Fe4Pt2Pd3 (space group C2/m, monoclinic), (100) facet, 4.0 Å film / HSE / calculated bandgap: 0.0 eV
Ta2MoN3 (space group P-6m2, hexagonal), (11-20) facet, 8.7 Å film / HISS / calculated bandgap: 0.0 eV